According to PBEsol, HfZrVN2 (#8) has a DOS within ~0.2 eV of EF of 0.407 states/eV per atom. According to r2SCAN, SrCoPdO6 (P312) has a DOS within ~0.2 eV of EF of 0.490 states/eV per atom, a spin polarization P close to the Fermi level of -99.35 % and a maximum spin magnetic moment on a single atom of 1.201 μ_B. According to PBEsol+SOC, LaNiO2 (#123) (+0.8% axial strain in the [001] direction) has a DOS within ~0.2 eV of EF of 0.322 states/eV per atom, a maximum spin magnetic moment on a single atom of 0.095 μ_B and a highest atom-resolved orbital moment mL in absolute value of 0.018 μ_B. At the mBEEF level, Fr2AgCl6 (#225) shows a DOS within ~0.2 eV of EF of 0.680 states/eV per atom. According to LDA, CuBi (#51) ((001) plane strained biaxially by -2%) (remark: doubtful) has a DOS within ~0.2 eV of EF of 0.317 states/eV per atom. According to HSE06, CdP2 (R3m) has a DOS within ~0.2 eV of EF of 0.078 states/eV per atom. According to optPBE-vdW, Ir8Ag (#139) has a DOS within ~0.2 eV of EF of 1.246 states/eV per atom. At the TPSS level, Ti4Fe5Ga (#123) shows a DOS within ~0.2 eV of EF of 0.339 states/eV per atom.